At the one-shot HSE06 on r2SCAN+rVV10 orbitals and geometries level, a free-standing (110) slab of polar orthorhombic (Pca21) ZrO2 with 8 cation layers (polarization axis c, -3% applied biaxial strain, adsorbate-free) (remark: not checked against measurements; it may have no barrier to the lower form; only metastable) shows a surface energy σ (mean of both faces, relative to the equally strained crystal) of 1.67 J m⁻² and a total energy minus that of the strain-free bulk P21/c structure of 600.5 meV per cation. According to LDA on r2SCAN+rVV10 geometries, a slab model of the tetragonal HfO2 (101) surface (P42/nmc, free-standing, 3 cation layers) (hkl in the 3.6 × 3.6 × 5.2 Å cell setting, 4 H2O/45 Å² adsorbed on each face) (remark: the same calculation in r2SCAN+rVV10 missed its lab check; it may have no barrier to the lower form; only metastable) has a surface energy σ (mean of both faces, relative to the crystal and free H2O at 0 K) of -0.67 J m⁻² and a ΔE per adsorbed H2O with respect to the clean film (negative when adsorption is favored) of -1.494 eV. According to LDA on r2SCAN+rVV10 geometries, an unsupported (010) nanosheet comprising 6 cationic layers of m-Hf0.5Zr0.5O2 (P21/c) (ordering: alternating Hf/Zr planes, surface substitution: O → 2 F, substitutions per face per cell: 1, cell area: 27 Å²) (remark: not checked against measurements) has a surface energy σ (mean of both faces, relative to the crystal and free HF and H2O at 0 K) of 0.31 J m⁻², a total energy referenced to the monoclinic (P21/c) bulk crystal and isolated HF and H2O at T = 0 K of 85.0 meV per cation, a ΔE_rxn per O exchanged for 2 F (clean-slab reference, HF consumed, H2O formed, negative if favored) of -2.221 eV and an absolute difference in E_vac between the top and bottom surfaces of 0.24 eV.